Simulation summary

rVV10 gives AlSiTe in R-3m, rhombohedral a formation energy of -0.24 eV per atom.
PET-OMat-S (machine-learned potential) gives TaMoSi2C4(11-20) in P3m1, trigonal (slab thickness = 6.3 Å) a surface energy of 1.91 J/m².
mBEEF predicts that a (110)-cut slab of IrRh4 (approximately 8 Å thick, {210} in cubic notation) has a density of states within about 0.2 eV of the Fermi level of 1.333 states/eV per atom.
DFT-HSE06 predicts that Mn3B4(100) in Immm, orthorhombic (slab thickness = 7.3 Å) (remark: doubtful) has a work function of 4.28 eV.
DFT-PBEsol gives a neutral missing selenium atom (site 2 of 6) in YTlP2Se6 in P21, monoclinic (40-atom supercell, elemental reference states) a formation energy of 0.74 eV.
DFT-r2SCAN gives the (001) surface of TiWO3 in C2/m (13.3 Å film) a density of states within about 0.2 eV of the Fermi level of 0.583 states/eV per atom.
r2SCANh predicts that a lead dopant on a silicon site (site 4 of 4) in Sn3Si4Ge7 in Imm2, orthorhombic (site fraction 1/8) has a theoretical widest gap near the Fermi level of 0.587 eV and a theoretical gap between filled and empty levels of 0.587 eV.
DFT-PBEsol predicts that neutral hydrogen at an interstitial site in TaMoCo5Al in Amm2, orthorhombic (periodic cell with 32 atoms) (remark: doubtful: the cells may be in different spin or electronic states, so their differences needn't come from the stated change) has a density of states within about 0.4 eV of the Fermi level of 0.834 states/eV per atom.
PET-OMat-S (machine-learned potential) gives Cd4HgSe2Te3 in R3m, rhombohedral a shear modulus (Hill average) of 13.93 GPa, a Young's modulus (Hill average) of 37.13 GPa, an elastic constant C11 of 59.87 GPa, an elastic constant C12 of 27.47 GPa, an elastic constant C13 of 23.68 GPa and an elastic constant C33 of 63.64 GPa.
DFT-r2SCAN gives Cd3HgZnS5 in P1, triclinic a lattice constant a of 4.073 Å, a lattice constant b of 5.795 Å and a lattice constant c of 10.85 Å.
PET-OMAD-S (machine-learned potential) predicts that Mg4Y3Cu2 in C2/m, monoclinic has a volume of 23.2 Å³ per atom.
optPBE-vdW gives BaTiO3(100) in C2/m, monoclinic (slab thickness = 12.9 Å) a theoretical smallest direct gap of 3.414 eV. In the lab, bulk BaTiO3 (P4mm) shows a smallest direct gap of 3.05 eV (298 K, optical absorption).
LAK predicts that W2CoPt5 in Amm2, orthorhombic (remark: doubtful: it includes the strain energy of another functional's geometry) has an energy of mixing from WCo3 and WPt3 in the P63/mmc structure of 28.95 meV/atom.
DFT-HSE06 gives a silver dopant on a potassium site in KFeO2 in I-42d, tetragonal (site fraction 1/8) a theoretical widest gap near the Fermi level of 3.691 eV, a theoretical gap between filled and empty levels of 3.691 eV, a net spin moment of the cell of 0.000 μB and a largest spin moment on one atom of 3.869 μB.
SevenNet-l3i5 (machine-learned potential) predicts that IrRh4Al5 in P4/mmm, tetragonal has a shear modulus (Hill average) of 45.43 GPa, a Young's modulus (Hill average) of 126.9 GPa, an elastic constant C11 of 224.6 GPa, an elastic constant C12 of 197.1 GPa, an elastic constant C13 of 190.1 GPa and an elastic constant C33 of 235.3 GPa.
DFT (LDA) predicts that 2H-SnS2 has a volume of 21.6 Å³ per atom.